{"formula": "In3Ga2P3Sb2", "sg": "Cm", "xc": "PET-OMat-S (machine-learned potential)", "V/N [A^3/atom]": 27.6}
{"formula": "VMoAs4", "sg": "Cm, monoclinic", "xc": "r²SCAN", "V/N [A^3/atom]": 16.5}
{"formula": "Zr3W2", "sg": "Fmmm, orthorhombic", "xc": "r²SCAN", "V/N [A^3/atom]": 19.8}
{"formula": "SrPb2Te3", "sg": "C2/m, monoclinic", "xc": "r²SCAN", "V/N [A^3/atom]": 36.0}